First-principles data

HSE06 gives interstitial O near the interface of monoclinic HfO2(001) on amorphous SiO2 (5.2 Å into the amorphous SiO2 from interface 2, bonded to 1 O + 2 Si at charge +1, bonded to 2 Si at charge -2) (remark: one site in one model; a metastable level; the defect moves or rebonds away from this site; not converged with the cell's size; this method missed its lab check) an E$_{t}$ − E$_{V}$ (-1/-2, m-HfO$_{2}$) of 1.88 eV, a (-1/-2) charge-state transition energy measured downward from the bottom of the monoclinic HfO$_{2}$ conduction band of 3.81 eV, a defect level (-1/-2) above E$_{V}$ of a-SiO$_{2}$ of 2.48 eV and a trap depth below the conduction band of amorphous SiO$_{2}$, -1/-2 transition of 4.99 eV.